Calculations on Ge$_2$N$_8$Si$_2$SnZr (Pm) (+3% biaxial strain parallel to (010)) with PBE yield a computed smallest direct gap of 1.353 eV.
Calculations on Bi$_{12}$LaOs$_4$ (Im-3) with PET-MAD-S 1.6 (machine-learned potential) yield a longitudinal speed of sound in a polycrystal of 3.350 km/s, a transverse speed of sound in a polycrystal of 1.852 km/s and an elastic Debye temperature of 204.6 K.
Calculations on C$_3$Ge$_3$PbSi$_5$ (Pm) with r2SCAN (remark: doubtful: it includes the strain energy of another functional's geometry) yield a formation energy of 0.24 eV/atom.
With mBJ, we obtain for Cd3Mg4O7 (Imm2) (-1% uniaxial strain along [010]) a hole mass (harmonic mean over directions) of 1.779 m_e.
Calculations on Ga4NP3 (P-4m2) with r2SCAN (remark: without LO-TO splitting) yield a highest zone-center phonon frequency of 482 cm-1.
Calculations on zinc-blende SZn (+1.5% biaxial strain parallel to (110)) with HSE06@PBE yield a computed smallest direct gap of 3.190 eV. In experiments on SZn (sphalerite, F-43m), the band gap is 3.8 eV (p-type).
Calculations on C$_5$Ti$_8$ (R-3m) with GFN1-xTB (tight binding) yield a volume of 11.8 Å³/atom.
With PBEsol, we obtain for Pd2GeBi (Cm) (at 7.5 GPa) a density of states within about 0.2 eV of the Fermi level of 0.325 states/eV per atom.
With LDA, we obtain for CrNiO$_4$ (Cmcm) (-0.8% biaxial strain parallel to (001)) a longest distance from Ni to its first shell of neighbours of 1.963 Å and a strain normal to the (001) plane of 0.746 %.
Calculations on Cu$_5$Pt (P2/m) with MACE-MPA-0 (machine-learned potential) yield a shear modulus (Hill average) of 54.11 GPa and a Young's modulus (Hill average) of 144.8 GPa.
Calculations on CdHgTe$_2$ (R3m) with Stillinger-Weber (force field) yield a lowest optical phonon at the zone centre (negative if imaginary) of 45.36 cm⁻¹.
With PBEsol, we obtain for AgAuSn (I4/mmm) (+1.5% uniaxial strain along [110]) a mean transverse strain of -0.430 %.